DFT-PBEsol predicts that the band of the scissor of BH2 bonded to two Ge (one mode per cell) at the reacting site after the step B2H6(g) → BH3* + BH3(g) (at the two atoms of one dimer (bare Ge and bare Ge)) on otherwise H-covered Si(001)-2×1, with its top layer of Ge (2.4 nm² cell) (remark: not checked against measurements; the product may have lower forms; rough, from few k-points) has an infrared intensity (per cell, summed over both in-plane directions) of 0.0 km/mol. r2SCAN+rVV10 predicts that the band of the bend of OH bonded to Si (the lower in wavenumber of 2 such; one mode per cell) at the reacting site before the step O-H* + Hf(OMe)4 → O-Hf(OMe)3* + MeOH on α-cristobalite SiO2(101) with 4.9 single silanols per nm² (1.6 nm² cell) (remark: not checked against measurements) has an infrared intensity (per cell, field normal to the surface) of 3.0 km/mol.